compound	symmetry	case	functional	result
cubic Fr₂KScCl₆	Fm-3m, No. 225	using the Fr₂KAlCl₆ cell parameters	PBEsol	onset of strong absorption (10 per μm) 4.411 eV; reflectance at 589 nm 9.785 %; refractive index at 589 nm 1.910; extinction coefficient at 589 nm 0.000; refractive index at 193 nm 1.980; extinction coefficient at 193 nm 0.795
orthorhombic WCu₃	Immm, No. 71	-	r²SCAN	elastic Debye temperature 277.7 K